First-principles data

[rev-vdW-DF2] MoOCl4 adsorbed on Mo(110) precovered with 14.3 Zn per nm², 1.12 nm² cell (remark: this method missed its lab check on clean surfaces; an adsorbed state may be short-lived; it may split as it lands; it binds differently on the clean surface): ΔΔE_ads vs. clean surface (positive = weaker binding) = 3.59 eV
[RPBE//rev-vdW-DF2] CHOH* on Ru(0001) at an EtCp precoverage of 1.3 nm⁻², simulation cell of 1.59 nm² in the surface plane (remark: the same calculation in rev-vdW-DF2 missed its lab check on clean surfaces; an adsorbed state may be short-lived; the clean surface's cell may differ in width): ΔΔE_ads vs. clean surface (positive = weaker binding) = 0.16 eV